DFT results

According to DFT (r2SCAN), NiGe(010)/Ge(001) interface with Sc substituted for Ni (0.78×10¹⁴ per cm²) (remark: another sort of site lies lower; an idealized interface; this method failed its lab check) has a segregation energy from bulk NiGe of -1.18 eV.
According to DFT (r2SCAN), C_Si at the GaP/Si(001) heterointerface (1.69×10¹⁴ per cm²) has a segregation energy relative to bulk silicon of -0.36 eV and a band offset shift (GaP − Si) of 0.03 eV.
According to DFT (r2SCAN), Sb in place of Si at the interface of C54-TiSi2(111) on Si(001) (1.12×10¹⁴ per cm²) (remark: the reference site may not be converged; an idealized interface; this method failed its lab check) has a segregation energy relative to bulk silicon of -1.00 eV, a segregation energy E_seg referenced to C54-TiSi₂ bulk (negative = favors interface) of -1.08 eV and a dopant partitioning energy, C54-TiSi₂ relative to Si of 0.08 eV.
According to hybrid DFT (HSE06), interstitial hydrogen impurity at the interface between Ti(0001) and 4H-SiC(0001) (3.05×10¹⁴ per cm²) (remark: the contact is strongly strained; the reference site may not be converged; an idealized interface; the same calculation in r2SCAN failed its lab check on Si and Ge) has a segregation energy relative to bulk titanium of -0.12 eV.
According to hybrid DFT (HSE06), Ti₅Si₃(0001)/Si(111) interface with Bi substituted for Si (1.95×10¹⁴ per cm²) (remark: a nearly equal site gives another shift; the contact is strongly strained; the reference site may not be converged; this method puts another site lower; an idealized interface; the same calculation in r2SCAN failed its lab check) has a segregation energy relative to bulk silicon of -1.27 eV, a segregation energy from bulk Ti₅Si₃ of -1.04 eV and a solute partitioning energy from silicon into Ti₅Si₃ of -0.23 eV.
According to DFT (r2SCAN), Zr-for-Ti substitution at the TiSi₂(111)/Si(001) interface, TiSi₂ in the C54 phase (0.56×10¹⁴ per cm²) (remark: an idealized interface; this method failed its lab check) has a segregation energy E_seg referenced to C54-TiSi₂ bulk (negative = favors interface) of -0.77 eV and an electron barrier change due to interface doping, ΦBn(doped) − ΦBn(clean) of -0.01 eV.
According to hybrid DFT (HSE06), substitutional Sb on the N site at the Al₀.₂₅Ga₀.₇₅N/GaN(0001) interface (2.85×10¹⁴ per cm²) has a segregation energy from bulk GaN of -0.03 eV, a segregation energy from bulk Al₀.₂₅Ga₀.₇₅N of -0.43 eV, a site-energy difference ΔE (Al₀.₂₅Ga₀.₇₅N interior − GaN interior) of 0.40 eV and a change in band lineup (Al₀.₂₅Ga₀.₇₅N minus GaN) of -0.16 eV.
At the hybrid DFT (HSE06) level, type-B NiSi₂(111)/Si(111) contact with Y dopant on the interfacial Ni site (1.95×10¹⁴ per cm²) (remark: another sort of site lies lower; a lone dopant may differ; an idealized interface; the same calculation in r2SCAN failed its lab check) shows a segregation energy from bulk NiSi₂ of -2.83 eV and an electron barrier change due to interface doping, ΦBn(doped) − ΦBn(clean) of -0.81 eV.
At the hybrid DFT (HSE06) level, chlorine interstitial at the TiSi(101)/Si(001) interface (1.69×10¹⁴ per cm²) (remark: another sort of site lies lower; a lone dopant may differ; an idealized interface; the same calculation in r2SCAN failed its lab check) shows a segregation energy from bulk TiSi of -2.39 eV and a solute partitioning energy from silicon into TiSi of 1.15 eV.
At the DFT (r2SCAN) level, interstitial F at the In₀.₅Ga₀.₅P/GaAs(001) interface (0.78×10¹⁴ per cm²) shows a segregation energy from bulk GaAs of -0.27 eV and a segregation energy from bulk In₀.₅Ga₀.₅P of -0.19 eV.
According to DFT (r2SCAN), substitutional N on the P site at the In₀.₅Al₀.₅P/In₀.₅Ga₀.₅P(001) interface (1.55×10¹⁴ per cm²) has a segregation energy from bulk In₀.₅Ga₀.₅P of -0.63 eV, a segregation energy from bulk In₀.₅Al₀.₅P of -0.01 eV, a site-energy difference ΔE (In₀.₅Al₀.₅P interior − In₀.₅Ga₀.₅P interior) of -0.62 eV and a change in band lineup (In₀.₅Al₀.₅P minus In₀.₅Ga₀.₅P) of 0.00 eV.
According to DFT (r2SCAN), substitutional O on the As site at the Al₀.₅Ga₀.₅As/GaAs(001) interface (0.78×10¹⁴ per cm²) has a segregation energy from bulk GaAs of -1.05 eV and a segregation energy from bulk Al₀.₅Ga₀.₅As of -0.01 eV.
According to DFT (r2SCAN), P replacing Si at the interface between Si(001) and SiO₂, dimer interface model (0.84×10¹⁴ per cm²) (remark: an idealized interface; this method failed its lab check) has a segregation energy relative to bulk silicon of -0.31 eV.
At the DFT (r2SCAN) level, type-B CoSi₂(111)/Si(111) contact with Ni dopant on the interfacial Co site (1.95×10¹⁴ per cm²) (remark: the contact is strongly strained; an idealized interface; this method failed its lab check) shows a segregation energy from bulk CoSi₂ of 0.53 eV.
According to DFT (r2SCAN), hydrogen interstitial at the NiSi(212)/Si(001) interface (0.56×10¹⁴ per cm²) (remark: a nearly equal site gives another shift; the contact is strongly strained; an idealized interface; this method failed its lab check) has a segregation energy relative to bulk silicon of -1.33 eV and a segregation energy from bulk NiSi of -0.71 eV.
According to DFT (r2SCAN), La_Si at the abrupt SiO₂/Si(110) interface (0.8×10¹⁴ per cm²) (remark: an idealized interface; this method failed its lab check) has a segregation energy relative to bulk silicon of -3.12 eV.
At the DFT (r2SCAN) level, gallium occupying Ge or Si lattice sites at the interface of Si₀.₅Ge₀.₅ on (110)-oriented silicon (1.19×10¹⁴ per cm²) (remark: the alloy is an ordered stand-in) shows a segregation energy relative to bulk silicon of -0.25 eV, a segregation energy from bulk Si₀.₅Ge₀.₅ of 0.04 eV and a solute partitioning energy from silicon into Si₀.₅Ge₀.₅ of -0.29 eV.
According to DFT (r2SCAN), magnesium occupying Ge or Si lattice sites at the interface of germanium on (001)-oriented silicon (0.84×10¹⁴ per cm²) has a segregation energy relative to bulk silicon of -1.05 eV and a segregation energy relative to bulk germanium of 0.13 eV.
At the DFT (r2SCAN) level, WSi₂(110)/Si(111) interface with Se substituted for Si (0.49×10¹⁴ per cm²) (remark: the contact is strongly strained; an idealized interface; this method failed its lab check) shows a segregation energy relative to bulk silicon of -1.83 eV and a segregation energy from bulk WSi₂ of -2.96 eV.
According to hybrid DFT (HSE06), MoSi₂(110)/Si(001) interface with Pd substituted for Mo (1.12×10¹⁴ per cm²) (remark: another sort of site lies lower; a nearly equal site gives another shift; an idealized interface; the same calculation in r2SCAN failed its lab check) has a segregation energy from bulk MoSi₂ of -1.52 eV and an electron barrier change due to interface doping, ΦBn(doped) − ΦBn(clean) of 0.05 eV.
According to hybrid DFT (HSE06), oxygen interstitial at the ZrSi₂(010)/Si(001) interface (1.69×10¹⁴ per cm²) (remark: the contact is strongly strained; an idealized interface; the same calculation in r2SCAN failed its lab check) has a segregation energy relative to bulk silicon of -0.17 eV, a segregation energy from bulk ZrSi₂ of -1.00 eV and a solute partitioning energy from silicon into ZrSi₂ of 0.83 eV.
According to DFT (r2SCAN), Se_As at the TiN(001)/In₀.₅Ga₀.₅As(001) interface (0.72×10¹⁴ per cm²) (remark: the reference site may not be converged; an idealized interface; this method failed its lab check on Si and Ge) has a segregation energy from bulk In₀.₅Ga₀.₅As of -1.07 eV.
According to DFT (r2SCAN), substitutional Al at the SiO₂/Si(111) interface, Si site, graded interface model (0.65×10¹⁴ per cm²) (remark: a nearly equal site gives another shift; an idealized interface; this method failed its lab check) has a segregation energy relative to bulk silicon of -1.27 eV and an electron potential energy step due to the dopant, SiO₂ side minus Si side of 0.61 eV.
At the DFT (r2SCAN) level, Pd in place of Co at the interface of CoSi2(001) on Si0.5Ge0.5(001) (1.62×10¹⁴ per cm²) (remark: the contact is strongly strained; an idealized interface; this method failed its lab check) shows a segregation energy from bulk CoSi₂ of 0.22 eV.
According to DFT (r2SCAN), Si₀.₅Ge₀.₅ on Ge(001) with a substitutional Sn impurity (Ge or Si site) at the interface (0.78×10¹⁴ per cm²) (remark: the alloy is an ordered stand-in) has a segregation energy relative to bulk germanium of -0.02 eV, a segregation energy from bulk Si₀.₅Ge₀.₅ of -0.02 eV and a band offset shift (Si₀.₅Ge₀.₅ − Ge) of 0.00 eV.
According to DFT (r2SCAN), ScSi(010)/Si(001) interface with Pt substituted for Sc (0.42×10¹⁴ per cm²) (remark: another sort of site lies lower; an idealized interface; this method failed its lab check) has a segregation energy from bulk ScSi of -0.78 eV.
According to DFT (r2SCAN), H_i at the C54-TiSi₂(311)/Si(111) interface (1.3×10¹⁴ per cm²) (remark: the contact is strongly strained; an idealized interface; this method failed its lab check) has a segregation energy relative to bulk silicon of -1.42 eV, a segregation energy E_seg referenced to C54-TiSi₂ bulk (negative = favors interface) of -0.26 eV and a dopant partitioning energy, C54-TiSi₂ relative to Si of -1.17 eV.
At the hybrid DFT (HSE06) level, TiGe₂(010)/Ge(001) interface with Se substituted for Ge (1.24×10¹⁴ per cm²) (remark: the contact is strongly strained; the reference site may not be converged; an idealized interface; the same calculation in r2SCAN failed its lab check) shows a segregation energy relative to bulk germanium of -2.76 eV, a segregation energy from bulk TiGe₂ of -0.92 eV and a solute partitioning energy from germanium into TiGe₂ of -1.83 eV.
According to hybrid DFT (HSE06), Y₃Si₅(0001)/Si(111) interface with In substituted for Si (1.3×10¹⁴ per cm²) (remark: a nearly equal site gives another shift; the reference site may not be converged; an idealized interface; the same calculation in r2SCAN failed its lab check) has a segregation energy relative to bulk silicon of -1.14 eV, a segregation energy from bulk Y₃Si₅ of 0.07 eV and a solute partitioning energy from silicon into Y₃Si₅ of -1.21 eV.
According to DFT (r2SCAN), In in place of Si at the interface of C54-TiSi2(010) on Si(001) (1.35×10¹⁴ per cm²) (remark: the contact is strongly strained; the reference site may not be converged; an idealized interface; this method failed its lab check) has a segregation energy relative to bulk silicon of -1.61 eV, a segregation energy E_seg referenced to C54-TiSi₂ bulk (negative = favors interface) of -1.45 eV and a dopant partitioning energy, C54-TiSi₂ relative to Si of -0.16 eV.
According to DFT (r2SCAN), Te in place of Si at the interface of TiSi(010) on Si(110) (0.8×10¹⁴ per cm²) (remark: the contact is strongly strained; an idealized interface; this method failed its lab check) has a segregation energy relative to bulk silicon of -2.56 eV and a segregation energy from bulk TiSi of -2.87 eV.
At the DFT (r2SCAN) level, Be in place of Al or In at the interface of In0.5Al0.5As on InP(001) (0.72×10¹⁴ per cm²) shows a segregation energy from bulk InP of -0.04 eV and a segregation energy from bulk In₀.₅Al₀.₅As of -0.04 eV.